Simulation summary

Formula, Space group, System, Method, Remark, Result, experiment
"V_O + 2 H near the amorphous SiO2/amorphous InGaZnO4 interface, model 2", -, at a depth of 2.3 Å in amorphous InGaZnO4 from interface 1, HSE, one site in one model; one charge is only metastable; the glass itself may hold the carrier; this method missed its lab check, transition level above valence band of amorphous InGaZnO4 (+2/+1) 3.39 eV, -
the aqueous equilibrium H4P2O7 ⇌ H3P2O7⁻ + H⁺, -, "ligand, in any protonation state: pyrophosphate", ωB97M-V/C-PCM//B3LYP-D4 with no outer waters and a literature proton hydration energy, the same calculation in ωB97M-V/SMD missed its lab check, pKa at 25 °C -1.5, -
"orthorhombic antipolar ZrO2 (space group No. 61, Pbca) containing silicon on 6.25% of its cation sites", -, "σ = 0, single SQS configuration, Zr30Si2O64", HSE06 on r2SCAN+rVV10 geometries, not checked against measurements, calculated band gap (counting any defect levels) 5.09 eV, -
the gas-phase dissociative electron attachment e⁻ + TiO(OH) → TiO + OH⁻, -, -, ωB97M-V//ωB97X-D3(BJ), not checked against measurements, thermochemical threshold energy at 0 K 2.98 eV, -
Nb, #229, substitutional titanium impurity, r²SCAN, -, Bader charge of Ti 0.93 e; magnetic moment of Ti 0.0 μB; relaxation volume -1.0 Å³; shortest Ti-Nb distance 2.87 Å, -
clean TiN(100) surface, -, "C atom (bonded to 2 H and 2 C; one of 4 alike) of intact adsorbed HexSH, coverage = 0.86/nm2", PBEsol ΔSCF on r2SCAN+rVV10 geometries, "its lab check passed, but had no case like this; the hole is probably overscreened in this small cell", "core-level C 1s binding energy (from the Fermi level, calibrated to one measured line) 286.17 eV", -
c-Si, -, "substitutional tellurium impurity, net magnetization 1 μB (q = +1), 0 μB (q = 0)", HSE, -, transition level above valence band (+1/0) 1.01 eV; transition level below conduction band (+1/0) 0.13 eV, "Si (Fd-3m): defect level below the conduction band 198.8 meV (for Te, neutral substitutional donor, ground state 1s(A1))"
reaction NiCl2(g) → Ni(s) + Cl2(g), -, -, rev-vdW-DF2, "this method missed its lab check, putting depositions too far uphill", electronic reaction energy 0.29 eV; reaction free energy with each gas at 1 bar (200 °C) 0.48 eV; reaction free energy with each gas at 1 bar (300 °C) 0.52 eV; reaction free energy with each gas at 1 bar (400 °C) 0.56 eV, -
amorphous Al2O3, -, "reaction Al-O + HCl → Al-Cl + H-O of one molecule with one Al-O bond, at one 1.79 Å bond picked as typical, with the attacked Al bonded to 4 O, and the leaving O to 3 Al at angles of 125° and 134° to the bond, in the product", r2SCAN+rVV10, a learned potential made the glass; other bonds change too; the molecule falls apart with no barrier, distance from the attacked Al to the leaving O 2.33 Å; distance from the attacked Al to the molecule's Cl 2.24 Å; distance from the molecule's Cl to the transferred H 2.43 Å; distance from the leaving O to the transferred H 0.99 Å, -
subsurface interstitial H under the Rh(100) surface, -, "1.7 H atoms/nm², most stable site up to 2.15 Å deep", rev-vdW-DF2, this method missed its lab check on pure metals, "absorption energy (H taken from gaseous ½ H2, negative if exothermic) 0.37 eV; energy relative to H on the surface 0.90 eV", -
cubic GaAs, -, "gallium vacancy, charge 0, spin 3/2, about C3v symmetry, nucleus: As with 4 Ga at 2.45 to 2.47 Å, 4.02 Å from the atom with the most spin, mean of 3 alike", HSE, -, net spin on the atom (in its Voronoi cell) 0.041 electrons; net s spin on the atom (in its PAW sphere) 0.002 electrons; net p spin on the atom (in its PAW sphere) 0.023 electrons, -
pair of neutral H and Sc atoms in vacuum, -, lowest unrestricted SCF solution located, scalar-relativistic CCSD(T), unlike r2SCAN's, net number of unpaired spins (0.3 Å apart) 0.00; net number of unpaired spins (0.35 Å apart) 0.00; net number of unpaired spins (1.4 Å apart) 0.00, -